Computed values

Task: estimate the DFT-HSE06 result for hexagonal Nb3Ta4 (space group P6/mmm).
Answer: enthalpy of formation 0.1 eV per atom

Task: estimate the DFT-r2SCAN result for CaLa2P (space group R-3m).
Answer: enthalpy of formation -0.8 eV per atom

Q: What does LAK give for Ba2SrAl2SnO9 (space group P-3m1) (remark: doubtful: it includes the strain energy of another functional's geometry)?
A: The enthalpy of formation is -2.7 eV per atom.

Task: estimate the DFT-r2SCAN result for monoclinic Al7RhCoCu2 (space group C2).
Answer: enthalpy of formation -0.4 eV per atom

Q: What does WC give for tetragonal VTa2Si2 (space group P4/mbm) (remark: doubtful: it includes the strain energy of another functional's geometry)?
A: The enthalpy of formation is -0.6 eV per atom.

Q: What does SCAN+rVV10 give for a two-dimensional (2D) nanosheet of monoclinic Pt2HfS3Se3 (space group Cm) (1-layer-thick film) (remark: doubtful: it includes the strain energy of another functional's geometry)?
A: The enthalpy of formation is -0.8 eV per atom.

Q: What does DFT (LDA) give for orthorhombic AlRbS2 (space group Ama2) (remark: doubtful: it includes the strain energy of another functional's geometry)?
A: The enthalpy of formation is -1.4 eV per atom.

Task: estimate the PET-OMat-S (machine-learned potential) result for tetragonal GaNi2V (space group P4/mmm).
Answer: enthalpy of formation -0.3 eV per atom

Q: What does r²SCAN+D3(BJ) give for a two-dimensional (2D) nanosheet of monoclinic ZrHf2S4Se2 (space group Cm) (1-layer-thick film)?
A: The enthalpy of formation is -1.7 eV per atom.

Q: What does DFT-r2SCAN give for tetragonal NiRb2Cl5 (space group I4mm)?
A: The enthalpy of formation is -1.5 eV per atom.

Task: estimate the DFT-r2SCAN result for cubic Ce2SO3 (space group Pn-3m).
Answer: enthalpy of formation -2.9 eV per atom

Q: What does r²SCAN+rVV10+SOC give for HgZn4S3Te2 (space group Cm) (remark: doubtful: it includes the strain energy of another functional's geometry)?
A: The enthalpy of formation is -0.7 eV per atom.